{"formula": "orthorhombic CaGd2BeO5(011) surface", "sg": "#33", "xc": "r2SCAN", "remark": "may be polar", "surface energy [J/m2]": 1.40}
{"formula": "monoclinic PbZrO4(010) surface", "sg": "#13", "xc": "r2SCAN", "surface energy [J/m2]": 1.00}
{"formula": "Y7Rh2Te2", "sg": "Imm2", "case": "(013) surface", "xc": "r2SCAN", "surface energy [J/m2]": 0.87}
{"formula": "tetragonal Hf2Rh3Cd(103) surface", "sg": "#123", "xc": "r2SCAN", "surface energy [J/m2]": 1.75}